First-principles data

Ta2WSnS8 (Cm) (at 4 GPa) was studied in r2SCAN+D3(BJ), where its unit-cell edge length a equals 23.94 angstrom, its lattice constant b equals 3.321 angstrom, its cell parameter along the c axis equals 5.762 angstrom, its mass per unit volume equals 6.875 g cm⁻³, its mean nearest-neighbor separation equals 2.441 angstrom and its shortest bond length from Ta to its first coordination sphere equals 2.432 angstrom.

Within HSE06+D3, Br2H2Si (C2/c, monoclinic) is found to have a cell volume per atom of 24.9 Å3/atom.

In2Pu (Cmmm, orthorhombic) was studied in HSEsol (remark: not the ground state), where its N(E) within ~0.4 eV of EF equals 0.430 states/eV per atom and its maximum site-projected spin moment equals 4.996 μB.

HgLi2S2Se2Sn (Fmm2, orthorhombic) was studied in LDA, where its me* equals 0.15 m₀.

Within PBEsol, Bi6O8Se (R-3, rhombohedral) (fixed Bi6O8S cell) is found to have an absorption edge at α = 10 μm⁻¹ of 2.349 eV, a reflectivity R(λ = 589 nm) of 32.63 %, an optical constant n at 589 nm of 3.659, an optical constant k at λ = 589 nm of 0.134, an optical constant n at 193 nm of 1.824 and an optical constant k at λ = 193 nm of 2.042.

MoNbS4 (P-3m1, trigonal) was studied in GFN1-xTB (tight binding) (remark: doubtful: it relaxed to a cell whose proportions differ from the given one's by over 8%), where its cell volume per atom equals 17.0 Å3/atom.

Within AM05, AlKTe2 (Immm, orthorhombic) is found to have a me* of 0.47 m₀.

As2BIn3Sb2 (Pmm2, orthorhombic) was studied in PET-MAD-S 1.6 (machine-learned potential), where its bulk modulus equals 57 GPa.